{"compound": "WO3", "space_group": "R-3c", "system": "on the lattice of TeO3", "method": "DFT (PBEsol)", "elastic tensor component C44 [GPa]": 93.56, "Poisson's ratio (Hill)": 0.102, "polycrystalline P-wave velocity [km s⁻¹]": 4.820, "aggregate shear-wave velocity VS [km s⁻¹]": 3.210, "Debye temperature (elastic) [K]": 460.4, "experiment": "unstrained WO3 (phase not stated): Debye temperature 380 K (1 to 55 K, calorimetric, heat capacity)"}
{"compound": "Li2SrCrO4", "space_group": "I-42m", "method": "SevenNet-l3i5 (machine-learned potential)", "elastic tensor component C44 [GPa]": 35.31, "Poisson's ratio (Hill)": 0.302, "polycrystalline P-wave velocity [km s⁻¹]": 5.700, "aggregate shear-wave velocity VS [km s⁻¹]": 3.037, "Debye temperature (elastic) [K]": 439.3}
{"compound": "CrRh6Au", "space_group": "P4/mmm", "method": "SevenNet-l3i5 (machine-learned potential)", "elastic tensor component C44 [GPa]": 89.79, "Poisson's ratio (Hill)": 0.377, "polycrystalline P-wave velocity [km s⁻¹]": 5.252, "aggregate shear-wave velocity VS [km s⁻¹]": 2.336, "Debye temperature (elastic) [K]": 321.8}
{"compound": "AcCd2BiO6", "space_group": "R3", "method": "MACE-MPA-0 (machine-learned potential)", "elastic tensor component C44 [GPa]": 39.99, "Poisson's ratio (Hill)": 0.337, "polycrystalline P-wave velocity [km s⁻¹]": 4.389, "aggregate shear-wave velocity VS [km s⁻¹]": 2.178, "Debye temperature (elastic) [K]": 289.5}
{"compound": "L12 Ni3Ge", "method": "rVV10", "elastic tensor component C44 [GPa]": 100.6, "Poisson's ratio (Hill)": 0.304, "polycrystalline P-wave velocity [km s⁻¹]": 5.739, "aggregate shear-wave velocity VS [km s⁻¹]": 3.045, "Debye temperature (elastic) [K]": 446.8, "experiment": "C44 103 GPa (L12)"}
{"compound": "KCdCl2Br", "space_group": "P4/mmm", "method": "PET-OMAD-S+D3(BJ) (machine-learned potential)", "elastic tensor component C44 [GPa]": 8.97, "Poisson's ratio (Hill)": 0.324, "polycrystalline P-wave velocity [km s⁻¹]": 3.896, "aggregate shear-wave velocity VS [km s⁻¹]": 1.990, "Debye temperature (elastic) [K]": 218.6}
{"compound": "BaCu4P2", "space_group": "R-3m", "method": "PET-OMat-S (machine-learned potential)", "elastic tensor component C44 [GPa]": 30.75, "Poisson's ratio (Hill)": 0.360, "polycrystalline P-wave velocity [km s⁻¹]": 4.370, "aggregate shear-wave velocity VS [km s⁻¹]": 2.046, "Debye temperature (elastic) [K]": 267.7}
{"compound": "Fe6In2N", "space_group": "P4/mmm", "method": "PET-OMat-S (machine-learned potential)", "elastic tensor component C44 [GPa]": 67.17, "Poisson's ratio (Hill)": 0.285, "polycrystalline P-wave velocity [km s⁻¹]": 4.562, "aggregate shear-wave velocity VS [km s⁻¹]": 2.500, "Debye temperature (elastic) [K]": 355.4}
{"compound": "TaWCo9Cu", "space_group": "R3m", "method": "SevenNet-0 (machine-learned potential)", "elastic tensor component C44 [GPa]": 54.45, "Poisson's ratio (Hill)": 0.375, "polycrystalline P-wave velocity [km s⁻¹]": 5.104, "aggregate shear-wave velocity VS [km s⁻¹]": 2.281, "Debye temperature (elastic) [K]": 336.1}
{"compound": "Ru3Cu2Co7", "space_group": "P3m1", "method": "PET-OMat-S (machine-learned potential)", "elastic tensor component C44 [GPa]": 79.24, "Poisson's ratio (Hill)": 0.281, "polycrystalline P-wave velocity [km s⁻¹]": 5.645, "aggregate shear-wave velocity VS [km s⁻¹]": 3.113, "Debye temperature (elastic) [K]": 451.7}
{"compound": "ScTiMn2Cu8Ga4", "space_group": "I4/mmm", "method": "PET-OMat-S (machine-learned potential)", "elastic tensor component C44 [GPa]": 79.68, "Poisson's ratio (Hill)": 0.352}
{"compound": "AgGa6Sn", "space_group": "P4/mmm", "method": "PET-MAD-S 1.6 (machine-learned potential)", "elastic tensor component C44 [GPa]": 1.31, "Poisson's ratio (Hill)": 0.471}
{"compound": "BeZn6S7", "space_group": "R3m", "method": "PET-OMat-S (machine-learned potential)", "elastic tensor component C44 [GPa]": 31.85, "Poisson's ratio (Hill)": 0.287, "polycrystalline P-wave velocity [km s⁻¹]": 5.566, "aggregate shear-wave velocity VS [km s⁻¹]": 3.042, "Debye temperature (elastic) [K]": 376.0}
{"compound": "Ag2NiSn", "space_group": "P3m1", "method": "PET-OMat-S (machine-learned potential)", "elastic tensor component C44 [GPa]": 19.59, "Poisson's ratio (Hill)": 0.415, "polycrystalline P-wave velocity [km s⁻¹]": 3.312, "aggregate shear-wave velocity VS [km s⁻¹]": 1.260, "Debye temperature (elastic) [K]": 162.2}
{"compound": "Zr4Cu3", "space_group": "I4/mmm", "method": "PET-OMAD-S (machine-learned potential)", "elastic tensor component C44 [GPa]": 62.18, "Poisson's ratio (Hill)": 0.336, "polycrystalline P-wave velocity [km s⁻¹]": 4.701, "aggregate shear-wave velocity VS [km s⁻¹]": 2.337, "Debye temperature (elastic) [K]": 299.8}
{"compound": "In5AsAlP7", "space_group": "R3m", "method": "PET-MAD-S 1.6 (machine-learned potential)", "elastic tensor component C44 [GPa]": 27.59, "Poisson's ratio (Hill)": 0.312, "polycrystalline P-wave velocity [km s⁻¹]": 4.857, "aggregate shear-wave velocity VS [km s⁻¹]": 2.537, "Debye temperature (elastic) [K]": 291.2}
{"compound": "TiCo7", "space_group": "P-6m2", "method": "EAM (force field)", "elastic tensor component C44 [GPa]": 55.88, "Poisson's ratio (Hill)": 0.348, "polycrystalline P-wave velocity [km s⁻¹]": 5.552, "aggregate shear-wave velocity VS [km s⁻¹]": 2.679, "Debye temperature (elastic) [K]": 393.1}
{"compound": "YRhP", "space_group": "I41md", "method": "PET-OMat-S (machine-learned potential)", "elastic tensor component C44 [GPa]": 36.34, "Poisson's ratio (Hill)": 0.383, "polycrystalline P-wave velocity [km s⁻¹]": 5.259, "aggregate shear-wave velocity VS [km s⁻¹]": 2.292, "Debye temperature (elastic) [K]": 290.0}
{"compound": "Co4Ag", "space_group": "R-3m", "method": "MACE-MPA-0 (machine-learned potential)", "elastic tensor component C44 [GPa]": 51.76, "Poisson's ratio (Hill)": 0.307, "polycrystalline P-wave velocity [km s⁻¹]": 5.236, "aggregate shear-wave velocity VS [km s⁻¹]": 2.762, "Debye temperature (elastic) [K]": 396.4}
{"compound": "IrRhGa4", "space_group": "P4/mmm", "method": "PET-OMAD-S (machine-learned potential)", "elastic tensor component C44 [GPa]": 25.28, "Poisson's ratio (Hill)": 0.406, "polycrystalline P-wave velocity [km s⁻¹]": 4.090, "aggregate shear-wave velocity VS [km s⁻¹]": 1.625, "Debye temperature (elastic) [K]": 214.2}
{"compound": "B1 HfN", "method": "r2SCAN meta-GGA", "elastic tensor component C44 [GPa]": 124.2, "Poisson's ratio (Hill)": 0.257, "polycrystalline P-wave velocity [km s⁻¹]": 6.039, "aggregate shear-wave velocity VS [km s⁻¹]": 3.455, "Debye temperature (elastic) [K]": 505.1, "experiment": "C44 150 GPa (rock salt), Poisson's ratio 0.25 (cubic), Debye temperature 421 K (calorimetric)"}
{"compound": "B2Al5As4Sb3", "space_group": "R3m", "method": "PET-OMat-S (machine-learned potential)", "elastic tensor component C44 [GPa]": 34.83, "Poisson's ratio (Hill)": 0.269, "Vickers hardness predicted by an empirical model [GPa]": 5.349, "polycrystalline P-wave velocity [km s⁻¹]": 5.174, "aggregate shear-wave velocity VS [km s⁻¹]": 2.909, "Debye temperature (elastic) [K]": 337.5}
{"compound": "Mg2Pt2ZnIn", "space_group": "P-4m2", "method": "MACE-MPA-0 (machine-learned potential)", "elastic tensor component C44 [GPa]": 9.76, "Poisson's ratio (Hill)": 0.407, "polycrystalline P-wave velocity [km s⁻¹]": 3.320, "aggregate shear-wave velocity VS [km s⁻¹]": 1.313, "Debye temperature (elastic) [K]": 162.3}
{"compound": "PrPtPdAl", "space_group": "P63mc", "method": "PET-OMat-S (machine-learned potential)", "elastic tensor component C44 [GPa]": 31.74, "Poisson's ratio (Hill)": 0.339, "polycrystalline P-wave velocity [km s⁻¹]": 3.909, "aggregate shear-wave velocity VS [km s⁻¹]": 1.931, "Debye temperature (elastic) [K]": 235.6}